r2SCAN run on TiAl (P4/mmm), self-supporting film (orientation (111), thickness 1.16 nm), 5 atomic layers thick, indices refer to the four-atom unit cell (remark: this method missed its lab check on elements' work functions; magnetic here, unlike the bulk, perhaps spuriously) finished: work function Φ = 4.34 eV
DD-PBE0 on HSE06 geometries run on argutite (GeO₂), substitutional rhodium on the germanium site, charge +1, spin 1, about D2h symmetry, nucleus: O with 3 Ge at 1.88 to 1.90 Å, 3.92 Å from the atom with the most spin, mean of 8 alike finished: ¹⁷O Fermi contact term = -0.53 MHz, A_dip(¹⁷O) (A∥ = A_iso + 2A_dip) = -0.66 MHz, ¹⁷O quadrupole coupling constant = 7.96 MHz, local spin population from Voronoi analysis = 0.005 electrons
HISS run on AlN, aluminum monovacancy next to substitutional carbon on the nitrogen site, N↑ − N↓ equivalent to 1 μB at q = +3 and 0 μB at q = +2 (remark: it has rearranged away from the named sites; the same atoms are lower as another defect; an unsure charge correction) finished: generalised configuration coordinate offset ΔQ between the +3 and +2 charge states = 2.15 amu^½ Å, maximum displacement of any atom between the q = +3 and q = +2 geometries = 0.29 angstrom
r2SCAN run on GaAs, substitutional magnesium on the gallium site next to substitutional boron on the gallium site, charge -1, atom: As with 1 B at 2.13 Å, 2 Ga at 2.46 Å and 1 Mg at 2.56 Å, 2.1 Å from the defect finished: QTAIM atomic charge of As in the ground state = -0.80 e, Δq_Bader(As) relative to the pristine bulk = -0.13 e
r2SCAN run on N vacancy near the SiO₂/GaN interface, polar faces of GaN, d = 0.7 Å from interface 2 into GaN, (000-1) N-face of GaN abutting SiO₂, NN: 3 Ga + 1 Si (remark: one site in one model; the defect moves or rebonds away from this site; includes a wider rearrangement of the stack; the same calculation in HSE06 missed its lab check) finished: +3/+1 CTL relative to the GaN VBM = 0.70 eV
optB88-vdW//rev-vdW-DF2 run on CH₃OH(ads) on Ru(10-15) at a preadsorbed dmpd coverage of 1.2 nm⁻², 1.69 nm² cell, dmpd: 2,4-dimethylpentadienyl (remark: the same calculation in rev-vdW-DF2 missed its lab check on clean surfaces) finished: adsorption energy E_ads (negative = bound) = -0.99 eV
r²SCAN+rVV10 run on Ge(110), with one H on each top Ge atom, etch step Cl2(g) → Cl (on a further Ge) + Cl (on the site's own Ge and its neighbour Ge), with the surface's Ge-Ge and Ge-Ge parted (the first reaction of Cl2 near the Ge-Ge back bond of (*Ge)(*GeH)2GeCl), 1.36 nm² cell (remark: not checked against measurements) finished: adsorption energy of the reactant in the initial state, negative when bound = -0.28 eV, reaction energy from the separated reactants to the product = -0.76 eV
r²SCAN+rVV10 run on a shorted capacitor of tetragonal (P4mm) KNbO3 (001) between VN(001) electrodes, 16 cation planes thick, ending in NbO2 below and KO above, rock-salt VN strained to fit the film, started as one domain, polarized toward the top interface, polarity named as it started (remark: not checked against measurements; the film split into two opposed domains, so its polarization and field are only means) finished: out-of-plane strain at the film center relative to bulk with the same in-plane lattice parameters = -0.8 %
PW6B95-D3(BJ)//ωB97X-D3(BJ) run on gas-phase reaction between Sn(CH₃)₄ and SiHCl yielding the insertion product Sn(SiHClCH₃)(CH₃)₃ finished: heat of reaction ΔH at 298 K = -232.8 kJ mol⁻¹
r2SCAN run on amorphous In-Ga-O with In:Ga = 1:2, O atom (bonded to 1 In and 2 Ga; 3.52 Å from the defect) at interstitial H (charge +1; as a hydroxyl; nearest metals Ga at 2.5 Å, In at 2.6 Å, Ga at 2.6 Å, In at 2.7 Å and In at 2.9 Å) (remark: such values missed their lab check; a learned potential made the glass) finished: ¹⁷O quadrupole coupling constant (C_Q) = 3.14 MHz, quadrupole asymmetry parameter η = 0.64
HSE06 run on monoclinic ZrO₂ (P2₁/c), substitutional yttrium on the zirconium site next to substitutional niobium on the zirconium site, charge +1, spin 1/2, about C1 symmetry, nucleus: O with 3 Zr at 2.03 to 2.17 Å, 2.77 Å from the atom with the most spin finished: net p-electron spin within the atom's projector augmented-wave sphere = 0.050 electrons
RPBE + harmonic transition-state theory on rescaled r²SCAN geometries and vibrations run on TiAl₃ (I4/mmm), interstitial argon (Arᵢ) diffusion, stable site: Ar in place of Al, Al pushed out, slowest path, the [001] direction (remark: not checked against measurements; the lowest interstitial has a host atom off its site, which may take a high barrier to reach; in the undisturbed crystal it would dissolve less, bind to vacancies much more strongly and perhaps move faster; one saddle of the network is mostly a move of host atoms, with an assumed prefactor; most of the impurity would be trapped at vacancies, so a measured diffusivity would be lower; reaching this path from the most stable site may cost more) finished: log₁₀ D (D in m²/s) at 100 °C = -30.4, log₁₀ D (D in m²/s) at 400 °C = -20.0, log₁₀ D (D in m²/s) at 800 °C = -15.1, diffusion Ea (local Arrhenius slope, 400 °C) = 1.74 eV, log₁₀ of the diffusivity prefactor in m²/s at 400 °C = -7.0
DD-PBE0 on HSE06 geometries run on α-Al₂O₃ (R-3c), substitutional zinc on the aluminum site next to substitutional gallium on the aluminum site, charge 0, spin 1/2, about C1 symmetry, nucleus: Ga with 6 O at 1.89 to 2.09 Å, part of the defect, 4.26 Å from the atom with the most spin (remark: HSE06, which gave the structure, may spread the hole too far; the isotropic part lacks core polarization) finished: A_iso(⁶⁹Ga) = -7.30 MHz, ⁶⁹Ga anisotropic hyperfine parameter b (A∥ = a + 2b) = 0.22 MHz
r2SCAN run on diamond-cubic Si (Fd-3m) with 3.12% of its atoms replaced by Be (1.5×10²¹ cm⁻³), host at its undoped r2SCAN lattice constants, with an ordered array of neutral impurities (remark: not checked against measurements) finished: calculated lattice-strain contribution to the doping-induced band gap change = -0.017 eV
r²SCAN+rVV10 run on N-doped Pca2₁ Hf₀.₅Zr₀.₅O₂ with N substituting on 3.12% of the anion sublattice and compensating O vacancies on 1.56% of O sites, (111) epitaxial film, +2% biaxial strain, alloy modeled by one Hf₁₆Zr₁₆O₆₁N₂ SQS, polarization reversal of 32 formula units along the lowest path found without constraints finished: V‡ per cation site = 34.21 Å³, calculated band-gap energy (at the transition state) = 3.87 eV
LDA run on t-phase HfO₂ (P42/nmc) with 6.25% Ho (cation-site basis) and 1.56% compensating O vacancies (O-site basis), zero external stress, random alloy modelled by one Hf₃₀Ho₂O₆₃ SQS (remark: not checked against measurements) finished: average ion-clamped dielectric constant ε∞ = 5.17
optB86b-vdW run on MoS₂ 5-layer with stacking sequence AbA/BcB/CaC/BcB/AbA, site order: bottom to top, uppercase = anion (remark: not checked against measurements; this method probably binds layers somewhat too strongly) finished: interlayer E_bind (per interface) = 25.23 meV Å⁻²
HSE06 on r²SCAN geometries run on amorphous In-Ga-Zn oxide (In:Ga:Zn = 1:4:1), O atom (neighbours Ga at 1.83 Å (which has 4 O), Zn at 1.95 Å (4 O), Ga at 1.96 Å (3 O); 2.96 Å from the defect) at an O vacancy with one H 2.0 Å away (charge -1; as H on metal; the missing O was bonded to 1 In and 2 Ga; the metals nearest to the vacant site are Ga at 1.5 Å, In at 1.6 Å, Ga at 2.3 Å, Ga at 3.3 Å and Zn at 3.6 Å) (remark: such values missed their lab check; a learned potential made the glass; metals trap two of the electrons, and in HSE06 such forms are almost never as stable as charge +1) finished: ¹⁷O quadrupole coupling constant (C_Q) = 6.37 MHz, quadrupole asymmetry parameter η = 0.52
PBEsol run on 3C-SiC, interstitial manganese atom, in the lowest-energy configuration along its migration path (remark: not checked against measurements) finished: one third of the trace of the isotropic elastic dipole tensor, Tr(P)/3, in the +1 charge state with the Fermi energy at the valence-band edge (positive if the defect expands the lattice) = 10.2 eV
PBE0-D3(BJ)//ωB97X-D3(BJ) run on the gas-phase dissociative ionization e⁻ + Si(OMe)3(dmp) → Si(OMe)2(dmp)⁺ + OCH3 + 2 e⁻, dmp: 3-dimethylaminopropyl (remark: not checked against measurements) finished: thermodynamic energy threshold E_thr at 0 K = 8.48 eV
r²SCAN on HSE06 geometries run on cubic Y₂O₃ (Ia-3), substitutional cobalt on the yttrium site, charge +2, spin 3, on the Y site with 6 O at a mean 2.28 Å, about C1 symmetry, nucleus: O with 3 Y at 2.25 to 2.35 Å, 2.85 Å from the atom with the most spin (remark: a lower, rearranged state exists; in a test radical the isotropic part was over 25% off the all-electron value) finished: ¹⁷O Fermi contact term = -13.9 MHz, A_dip(¹⁷O) (A∥ = A_iso + 2A_dip) = -18.6 MHz
ωB97X-D3(BJ) run on gaseous PtF(acac)⁺, doublet, cation of: (acetylacetonato)fluoroplatinum finished: ZPE = 3.159 eV
HSE06 on r²SCAN geometries run on amorphous Ga-Zn oxide (Ga:Zn = 1:1), Zn atom (bonded to 5 O; to 4 O without the defect; 3.98 Å from the defect) at interstitial H (charge -1; as H on metal; nearest metals Zn at 1.7 Å, Zn at 1.8 Å, Ga at 3.0 Å, Ga at 3.1 Å and Ga at 3.1 Å) (remark: such values missed their lab check; a learned potential made the glass; usually not the lowest form at this charge) finished: ⁶⁷Zn quadrupole coupling constant (C_Q) = -31.1 MHz
harmonic transition-state theory on RPBE//rev-vdW-DF2 run on N₂H₄* decomposition to NH₂NH* and H* on the (321) face of molybdenum carrying 1.8 acetylacetonate groups per square nanometer, 1.67 nm² cell, acac: acetylacetonate (remark: the layer has a lower arrangement that the search missed) finished: log10(kf/s⁻¹) at 200 °C = 7.4, log10(kf/s⁻¹) at 300 °C = 8.3, log10(kf/s⁻¹) at 400 °C = 9.0, lg(k_rev/s⁻¹) at 300 °C, site-normalised, unit coverages = 2.2